First-principles data

| formula | symmetry | system | method | remark | result | observed |
|---|---|---|---|---|---|---|
| CdMgTe2 | P3m1, trigonal | +0.8% (0001) biaxial strain | DFT-PBEsol | - | strain normal to the (0001) plane -0.673 % | - |
| Sc12MnCoTe4 | P-62m, hexagonal | P = 6 GPa | DFT-PBEsol | - | change in volume -6.466 % | - |
| EuBaHfTiO6 | F-43m, cubic | - | DFT-PBE | - | magnetic moment 0.70 μB/atom | - |
| CrSi2 | P6422 | - | HSEsol | - | computed band gap 1.36 eV | band gap = 0.3 eV (300 K) |
| LiMnTaO4 | P4_322, tetragonal | - | DFT (r2SCAN) | - | magnetic moment 0.00 μB/atom | - |
| HfTi3N2 | Amm2 | -0.5% uniaxial strain along [010] | PET-MAD-S 1.6 (machine-learned potential) | - | volume 13.0 Å³/atom | - |
| ZrTiSe4 | - | sheet | MS2 | doubtful | density of states within about 0.2 eV of the Fermi level 0.107 states/eV per atom | - |
| Cd3In2GeO8 | Cm | +2.25% biaxial strain in the (001) plane | DFT-PBE | - | lattice constant a 18.74 Å; lattice constant b 3.477 Å; lattice constant c 6.137 Å; density 6.429 g/cm³; mean distance to the nearest neighbour 2.069 Å; shortest distance from O to its first shell of neighbours 1.771 Å | - |